Formula	System	Theory	Remark	Result
Al replacing Ru at the Σ7 (321) symmetric tilt boundary about [-111] in CsCl-type RuAl	one antisite atom per 1.00 nm²	RPBE	not checked against measurements	Rice-Wang change in the work of separation per antisite atom (negative if embrittling) (antisite atom at its most stable site on either fracture surface) -1.06 eV
Ni substituting for Al at the metastable form of the coincidence interface of NiAl(110) with N-terminated wurtzite AlN(000-1)	one antisite atom per 0.93 nm², matched at 8:11 surface cells, rotated by 12.4°, AlN strained by 3.7% and -2.7%	GGA-PBEsol	the same calculation in r2SCAN missed its lab check; an idealized interface, with no sites tried inside the AlN; the clean interface may be only metastable; the conductor would break within itself first; the fracture surfaces are metastable	Rice-Wang change in the work of separation per antisite atom (negative if embrittling) (antisite atom on the NiAl fracture surface) 0.19 eV
Si substituting for Ti at the coincidence interface of C54 TiSi2(001) with Ta-terminated WC-type TaN(0001)	one antisite per 1.38 nm² of interface, 7:19 surface-cell match, rotation angle 4.2°, TaN under -1.2% and -1.8% in-plane strain, a shortest, c longest	RPBE	the same calculation in r2SCAN missed its lab check; an idealized interface, with no sites tried inside the TaN; the conductor would break within itself first	Rice-Wang change in the work of separation per antisite atom (negative if embrittling) (antisite atom on the TiSi2 fracture surface) -0.45 eV
aluminum atom in place of scandium at the Σ5 [001](210) symmetric tilt grain boundary in L12 Al3Sc	one antisite atom per 1.12 nm²	GGA-PBEsol	not checked against measurements	Rice-Wang change in the work of separation per antisite atom (negative if embrittling) (antisite atom left where the cleavage finds it) -0.06 eV